First-principles data

Crystal & Space group & Case & Theory & Remark & Result \\
\hline
CuAg2PCl6 & R3 & - & TM & doubtful: it includes the strain energy of another functional's geometry & heat of formation -0.5 eV atom⁻¹ \\
Ag$_{5}$Co & No. 123 & - & EAM (force field) & - & lowest optical phonon frequency at Γ (imaginary shown as negative) 58.53 cm⁻¹ \\
RhCoHgAl & F-43m & on the lattice of RhCoZnAl & MACE-MPA-0 (machine-learned potential) & - & polycrystalline longitudinal sound velocity 5.866 km/s; transverse elastic wave velocity in the polycrystal 2.128 km/s; elastic Debye temperature θ$_{D}$ 307.1 K \\
AgPS3 & Immm & - & HSE06 hybrid DFT & - & calculated smallest direct gap 2.455 eV; median ħω of optical transitions 8.007 eV \\